First-principles data

* HfO2 in the monoclinic P21/c structure, cation sublattice 12.5% occupied by Ta and 3.12% vacant to compensate the dopant charge, zero stress, one Hf27Ta4O64 special quasirandom structure (SQS): LDA (remark: not checked against measurements) energy relative to the polar Pca21 phase -53.0 meV per formula unit
* diamond cubic silicon (space group Fd-3m), Ta substitutional, μ_tot(q = 0) = 1 μB, μ_tot(q = -1) = 2 μB: HISS (remark: such values missed their lab check) emission width at 0 K (electron capture at charge 0) 0.07 eV, emission width at 0 K (hole capture at charge -1) 0.07 eV
* CH3CH* → CH2CH* + H* on the Si-terminated Mo3Si(110) surface: optB88-vdW//rev-vdW-DF2 (remark: not checked against measurements) reaction energy (each species adsorbed separately) 0.30 eV
* ζ-niobia, B at an interstitial site: r2SCAN with HSE06 band edges (remark: a lower state may be missing; a further charge may be stable) highest stable charge 3 e, lowest stable charge 1 e
* zinc-blende SiGe (space group F-43m), interstitial Fe, an ordered alloy, charge +1, spin 3/2, about C3v symmetry, nucleus: Si with 4 Ge at 2.40 Å, 4.62 Å from the atom with the most spin, mean of 3 alike: HSE06 (remark: the isotropic part lacks core polarization) principal ²⁹Si hyperfine value (smallest in size) -1.87 MHz, principal ²⁹Si hyperfine value (middle in size) -1.97 MHz, principal ²⁹Si hyperfine value (largest in size) -2.84 MHz
* Al/Rh-terminated RhAl(110) with one Rh atom 0.2 Å below the surface replaced by In, In does not stay on-site when relaxed: rev-vdW-DF2 (remark: this method missed its lab check on pure metals) substitution energy (In taken from gaseous InH3 minus 3/2 H2, Rh returned to solid Rh) -1.18 eV, segregation energy (from the like site 4.3 Å deep, negative if this site is favored) -3.01 eV
* reaction Ru(C6H6)(tmm)* → Ru(CH2C(CH)CH2)(C6H6)* + H* on Ru(0001) precovered with 12.6 O per nm², 1.59 nm² cell, tmm: trimethylenemethane: rev-vdW-DF2 (remark: this method missed its lab check on clean surfaces' barriers; the barrier may be too low, as DFT didn't follow the whole path; any barrier to entering the layer is left out) energy of the transition state relative to the gas-phase reactant 0.13 eV
* amorphous indium gallium zinc oxide with an atomic ratio of In:Ga:Zn = 2:3:1, In atom (neighbours O at 2.10, 2.12, 2.19, 2.23, 2.26 and 2.38 Å; nearest metal Ga at 2.98 Å; 4.91 Å from the defect) at an O vacancy (charge +1; the missing O was bonded to 2 Ga and 1 Zn; nearest metals Ga at 1.8 Å, Zn at 2.0 Å, In at 2.5 Å, Ga at 3.0 Å and Zn at 3.2 Å): HSE06 on r2SCAN geometries (remark: a learned potential made the glass; it may ionize in a larger cell; this form is never the stable one in HSE06) net s spin on the atom (in its PAW sphere) 0.007 electrons, net p spin on the atom (in its PAW sphere) 0.002 electrons, net d spin on the atom (in its PAW sphere) 0.001 electrons
* bare Mo(110) versus amorphous Si3N4 with surface densities of 4.3 nm⁻² NH2 and 4.3 nm⁻² NH, initial uptake of MoO2Cl2 after the inhibitor acetylacetone (enol) (100 Pa; a layer with a one-molecule gap in each cell wherever it stays), precursor partial pressure 10 Pa: transition-state theory on r2SCAN+rVV10 (no better than guessing on published processes) (remark: this method missed its lab check on sticking probabilities; first steps on ideal surfaces, not a film's selectivity; one patch of a glass that a learned potential made; the slab has a lower form; this approach missed its lab check on selectivity; uptake on Mo(110) may be too high) log10 of the uptake rate on Mo(110) over that on Si3N4 (550 °C) 6.1
* aqueous half-reaction [Sn(H2PO4)(OH)3(H2O)2] + 2 e⁻ ⇌ [Sn(HPO4)(OH)2]²⁻ + 3 H2O, ligand, in any protonation state: phosphate: ωB97M-V/SMD//B3LYP-D4 with 12 explicit outer waters plus a DLPNO-CCSD(T) correction found without them (remark: the method's mean absolute error on like measurements is 0.09 V) standard reduction potential vs SHE -0.21 V
* wurtzite aluminum nitride (space group P63mc), Ni at an interstitial site, in the lowest-lying minimum on its diffusion path: HSE06 (remark: not checked against measurements) relaxation volume (charge +2, Fermi level at the valence band top) 7.8 Å³, relaxation volume (charge +2, Fermi level at the conduction band bottom) 21.8 Å³
* clean Mo(110), surface Mo atom (bonded to 10 Mo, and to O and S of the adsorbate; 0.2 Å above the adsorbate-free surface's top heavy atom) beside reacted SOCl2 (split into S (on Mo), O (on Mo) and 2 × Cl (on Mo)), 0.89 nm⁻² coverage: RPBE ΔSCF on r2SCAN+rVV10 geometries (remark: other products may be lower) core-level Mo 3d5/2 binding energy (from the Fermi level, calibrated to one measured line) 228.07 eV, core-level Mo 3d5/2 binding-energy shift (relative to the substrate's own line) 0.17 eV